Crystal	Symmetry	System	Functional	Remark	Result
LaAgO	P4/nmm	(100) slab, 6.0 Å thick layer	HISS+SOC	doubtful: it includes the strain energy of another functional's geometry	surface energy 0.82 J/m2
VCr7	Cmmm	-	DFT-HSE06	-	calculated band gap 0.00 eV
BaV2F6	P-31m	-	CHGNet 0.3.0 (machine-learned potential)	not the ground state	volume 17.0 Å³/atom
Sc6S5	C2/m	neutral native S interstitial (S_i), 33-atom supercell, S-rich conditions	MS-PBEl	doubtful: it includes the strain energy of another functional's geometry	defect formation energy -3.36 eV
CsGeBiBr6	P312	(11-20) slab, 10.9 Å thick layer	WC	-	ionization energy 6.15 eV
hexagonal chromium heminitride	-	Ti atom occupying a Cr lattice site (Ti_Cr), substituted fraction x = 1/18	HISS+SOC	-	density of states within about 0.4 eV of the Fermi level 0.278 states/eV per atom
YRu4P2	P42/mnm	-	DFT (LDA)	-	density of states within about 0.4 eV of the Fermi level 0.772 states/eV per atom
BaRhB	P4/nmm	Pd atom occupying a Rh lattice site (Pd_Rh), substituted fraction x = 1/8	r2SCAN+SOC	-	density of states within about 0.4 eV of the Fermi level 0.577 states/eV per atom
titanium monoaluminide (TiAl)	Pmma	Hf atom occupying a Ti lattice site (Hf_Ti) (next to 6 Al and 6 Ti), substituted fraction x = 1/16	r2SCAN+rVV10	-	density of states within about 0.4 eV of the Fermi level 0.920 states/eV per atom
CrPd5Te	P4/mmm	P atom occupying a Te lattice site (P_Te), substituted fraction x = 1/4	DFT-HSE06	not the ground state	net spin moment of the cell 15.15 μB; largest spin moment on one atom 3.615 μB
CsRbSr2Cl6	Cmmm	-	DFT (LDA)	doubtful: it includes the strain energy of another functional's geometry	energy of mixing from CsSrCl3 and RbSrCl3 in the P4/mbm structure 1.349 meV/atom
Pt2CuZn	I4/mmm	neutral antisite Pt on the Cu sublattice (Pt_Cu), 32 atoms per supercell, pure elements as reference	DFT-HSE06	doubtful: it includes the strain energy of another functional's geometry	defect formation energy 0.62 eV
τ-Co23B6	-	Si atom occupying a Co lattice site (Si_Co) (next to 3 B), substituted fraction x = 1/23	DFT-r2SCAN	-	lattice constant a 10.38 Å; mean distance from the doped site to its 3 nearest neighbours 2.145 Å; change in volume per atom 0.318 %
Hf5Zr3In2Bi2	Imm2	-	DFT-PBEsol	-	energy of formation -0.23 eV/atom
trirutile Ta2VO6	-	(100) slab, 7.1 Å thick layer	r2SCAN+rVV10	not the ground state	largest spin moment on one atom 2.185 μB
FePd9Sn2	P4/mmm	neutral H interstitial, 24-atom cell	DFT-r2SCAN	-	density of states within about 0.4 eV of the Fermi level 0.453 states/eV per atom; spin polarisation near the Fermi level -19.90 %; net spin moment of the cell 9.39 μB; largest spin moment on one atom 3.567 μB
Fe2Co2Ni	I4mm	-	DFT-PBEsol	-	density of states within about 0.2 eV of the Fermi level 1.083 states/eV per atom; spin polarisation near the Fermi level -37.51 %; largest spin moment on one atom 2.475 μB
BaIrPtS5O	P1	-	SevenNet-0 (machine-learned potential)	-	volume 22.3 Å³/atom
trinickel silicide (Ni3Si)	I4/mmm	(100) slab, 3.5 Å thick layer	HSE03	doubtful: it includes the strain energy of another functional's geometry	surface energy 2.00 J/m2
La5In3	I4/mcm	(101) surface, 13.8 Å film	r2SCAN+SOC	doubtful: it includes the strain energy of another functional's geometry	surface energy 0.83 J/m2
K2W2O7	P21/c	(010) surface, 6.9 Å film	DFT-r2SCAN	-	ionization energy 5.83 eV
Ti6CuGa2	P-62m	(10-10) slab, 18.8 Å thick layer	HSEsol	-	work function 4.08 eV
HfZr2Rh2NiAl3	Cm	neutral vacancy on the Rh sublattice (V_Rh), 27-atom simulation cell	r2SCAN+SOC	-	density of states within about 0.4 eV of the Fermi level 0.555 states/eV per atom
HfTi2Sb	Cmcm	(010) slab, 10.0 Å thick layer	MS1	-	work function 3.25 eV
Nb4Co2Ag	Cmmm	-	DFT (LDA)	doubtful: it includes the strain energy of another functional's geometry	energy of mixing from Nb4Co3 and Nb4Ag3 in the P6/mmm structure 64.26 meV/atom
Sr2GaSbP	P21/m	(010) surface, 4.4 Å film	DFT (LDA)	doubtful: it includes the strain energy of another functional's geometry	surface energy 0.77 J/m2
YAuAgAl	F-43m	(110) slab, 7.1 Å thick layer	TASK	-	work function 3.25 eV
Zr3MoAl2N2	P3m1	-	PET-OMat-S (machine-learned potential)	-	elastic constant C44 104.9 GPa; Poisson's ratio (Hill average) 0.245; longitudinal speed of sound in a polycrystal 6.495 km/s; transverse speed of sound in a polycrystal 3.774 km/s; elastic Debye temperature 497.5 K
SnHfSe3	P-1	Bi atom occupying a Hf lattice site (Bi_Hf), substituted fraction x = 1/6	DFT-HSE06	-	calculated widest gap near the Fermi level 0.435 eV; calculated gap between filled and empty levels 0.000 eV
Zr2Fe3Si	P63/mmc	-	PBEsol+SOC	-	net moment 0.67 μB/atom
TiNb2Si6	C222	Al atom occupying a Si lattice site (Al_Si) (next to 4 Nb, 9 Si and 1 Ti), substituted fraction x = 1/24	r2SCAN+D3(BJ)-ATM	doubtful: it includes the strain energy of another functional's geometry	substitution energy 0.35 eV
NiCu2Zn3	P-3m1	neutral antisite Cu on the Zn sublattice (Cu_Zn) (next to 7 Cu and 1 Ni), 36 atoms per supercell, pure elements as reference	DFT (LDA)	doubtful: it includes the strain energy of another functional's geometry	defect formation energy 0.40 eV